1. TiNi3Zn2 (space group P-3m1): PET-OMat-S (machine-learned potential) energy of formation -0.34 eV/atom
2. HfZrAsP (space group R3m, #160): DFT-HSE06 (remark: doubtful: it includes the strain energy of another functional's geometry) energy of formation -1.42 eV/atom
3. Ba₂LaRuS₆ (space group Fm3̄m, #225): DFT-r2SCAN (remark: not the ground state) energy of formation -1.57 eV/atom
4. RuRh₃ (space group P4/mmm, #123): DFT-r2SCAN energy of formation 0.01 eV/atom